Q: What does r2SCAN give for c-BN (-1.6% (001) biaxial strain)?
A: The strain-induced change in total energy is 9.289 meV per atom and the average in-plane normal stress (+ tensile, − compressive) is -15.72 GPa.

Q: What does PBE give for monoclinic GeSiSn2 (Pm)?
A: The cell parameter a is 7.503 Å, the cell length b is 4.319 Å, the unit cell dimension c is 14.19 Å, the density ρ is 4.887 g cm⁻³, the mean distance to the closest neighbouring atom is 2.563 Å and the conventional unit-cell parameter β is 90.18 degrees.